revPBE gives Pt3In [Pm-3m] (on the lattice of Ag3In) a D(E) averaged from about 0.2 eV below to about 0.2 eV above EF of 0.975 states/eV per atom and an average electron speed at the Fermi level of 3.167 10⁵ m/s.

GGA-PBE predicts that rock-salt LaSe [Fm-3m] has a D(E) averaged from about 0.2 eV below to about 0.2 eV above EF of 0.643 states/eV per atom, an average electron speed at the Fermi level of 6.408 10⁵ m/s, a GH of 32.21 GPa, an E_Hill of 83.70 GPa, a stiffness matrix element C11 of 170.0 GPa and a stiffness matrix element C12 of 19.24 GPa.

r²SCAN predicts that CsCl-type MgPd [Pm3̄m] (+2% (001) biaxial strain) has a D(E) averaged from about 0.2 eV below to about 0.2 eV above EF of 0.311 states/eV per atom, a Drude ħω_p (rms average over x, y and z) of 7.499 eV, a Drude plasma frequency for light polarized in the basal plane of 8.130 eV, an unscreened plasma frequency along c of 6.043 eV, a ρ × λ (directional average) of 9.682 10⁻¹⁶ Ω m² and a ρ0λ within the basal plane of 8.158 10⁻¹⁶ Ω m².

optB88-vdW gives L12 TaIr3 [Pm-3m] a D(E) averaged from about 0.2 eV below to about 0.2 eV above EF of 0.366 states/eV per atom and an average electron speed at the Fermi level of 6.084 10⁵ m/s.

GGA-PBEsol gives HfZrV₂N₄ [P4/mmm] a D(E) averaged from about 0.2 eV below to about 0.2 eV above EF of 0.719 states/eV per atom, a spin polarisation near the Fermi level of 37.57 %, a GH of 160.1 GPa, an E_Hill of 397.8 GPa, a stiffness matrix element C11 of 473.1 GPa and a stiffness matrix element C12 of 220.2 GPa.

GGA-PBE predicts that AuSn₃ [Pm3̄m] (remark: doubtful) has a D(E) averaged from about 0.2 eV below to about 0.2 eV above EF of 0.402 states/eV per atom.

WC gives ZrRuNiSi₂ [I4̄m2] a D(E) averaged from about 0.2 eV below to about 0.2 eV above EF of 0.490 states/eV per atom.

rVV10 gives WMoIrPt [Pmm2] (fixed WMoIrCu cell) a D(E) averaged from about 0.2 eV below to about 0.2 eV above EF of 0.522 states/eV per atom and an average electron speed at the Fermi level of 5.142 10⁵ m/s.

DFT-LDA gives L12 TaCo₃ a D(E) averaged from about 0.2 eV below to about 0.2 eV above EF of 0.944 states/eV per atom and an average electron speed at the Fermi level of 2.663 10⁵ m/s.

DFT-LDA gives VNi₂ [Immm] (fixed VPt₂ cell) a D(E) averaged from about 0.2 eV below to about 0.2 eV above EF of 1.129 states/eV per atom and an average electron speed at the Fermi level of 2.775 10⁵ m/s.

GGA-PBE gives TaMo₂ [I4/mmm] a D(E) averaged from about 0.2 eV below to about 0.2 eV above EF of 0.438 states/eV per atom and an average electron speed at the Fermi level of 7.686 10⁵ m/s.

optB86b-vdW predicts that ScAuGe [P6₃mc] (remark: doubtful) has a D(E) averaged from about 0.2 eV below to about 0.2 eV above EF of 0.175 states/eV per atom.